Simulation summary

| Crystal | Symmetry | Case | Method | Result |
|---|---|---|---|---|
| strontium hexafluoroplumbate(IV) | R-3m | on the lattice of SrGeF6 | HSE06 | lowest optical phonon at the zone centre (negative if imaginary) -134.5 cm⁻¹ |
| Li2CdI4 | I-42m | - | BEEF-vdW | energy of formation -1.17 eV per atom |
| Li5InO4 | P2/m | - | HSE06+BSE | binding energy of the lowest direct exciton 0.818 eV; energy of the lowest bright exciton 4.357 eV; refractive index at 589 nm with excitons 1.915 |
| Sc2SnN | Immm | - | r2SCAN | density 4.640 g/cm³; mean distance to the nearest neighbour 2.299 Å; lattice constant a 3.077 Å; lattice constant b 5.735 Å; lattice constant c 9.028 Å; mean distance from the Sn site to its 2 nearest neighbours 2.868 Å |
| MgAgO2 | Cmmm | - | r2SCAN | density 6.161 g/cm³; mean distance to the nearest neighbour 2.195 Å; lattice constant a 6.316 Å; lattice constant b 8.867 Å; lattice constant c 3.160 Å; mean distance from the Mg site to its 6 nearest neighbours 2.229 Å |
| Fe2Bi2O7 | C2/m | - | vdW-DF-cx | largest spin moment on one atom 2.452 μB |
| aluminium antimonate | P3121 | on the lattice of AlAsO4 | HSE06 | computed smallest direct gap 4.634 eV |
| CsBaCl3 | P4/mbm | - | PBEsol+D3 | mean electron mass 0.42 electron masses |